DFT results

## adlayer of Cp on Al-terminated Al₃Ti(110), 1.4 nm² surface supercell
rev-vdW-DF2 results
remark: the surface itself rearranges
φ (coverage 5.7 nm⁻²): 4.51 eV